Computed values

Within r²SCAN, Li2Zr2CoIrSn2 in P-4m2 is found to have a hole effective mass in the ab plane of 1.1 m₀ and an effective mass of holes in the c direction of 1.8 m₀.
RbKC2 in Pnma was studied in r²SCAN, where its effective mass of holes in the b direction equals 1.7 m₀, its mh* (∥ a) equals 9.4 m₀ and its effective mass of holes in the c direction equals 14 m₀.
Within r²SCAN, Rb2TcO4 in #62 is found to have an effective mass of holes in the b direction of 3.0 m₀, an effective mass of holes in the c direction of 6.5 m₀ and a mh* (∥ a) of 13 m₀.
Within r2SCAN+rVV10, C16H30CrO4P2 in P-1 is found to have a hole effective mass at 19 degrees from the direction perpendicular to the ab plane of 27 m₀.
Rb2CaUS4 in #10 was studied in r2SCAN+rVV10, where its effective mass of holes in the b direction equals 0.70 m₀ and its effective mass of holes at an angle of 13° to [101] equals 27 m₀.
Within r²SCAN, Li4Ca3Ge2N6 in #12 is found to have an effective mass of holes in the b direction of 0.72 m₀, an effective mass of holes at an angle of 2° to [10−1] of 1.0 m₀ and an effective mass of holes at an angle of 4° to [101] of 2.9 m₀.
Within r2SCAN+rVV10, C12H18O7 in P-1 is found to have a mh* (6° from b) of 8.8 m₀, a hole effective mass at 18 degrees from the crystallographic a direction of 17 m₀ and a hole effective mass at 19 degrees from the direction perpendicular to the ab plane of 29 m₀.
Zn2P2O7 (zinc pyrophosphate) in #5 was studied in r²SCAN, where its mh* (∥ a) equals 2.3 m₀ and its effective mass of holes in the b direction equals 3.2 m₀.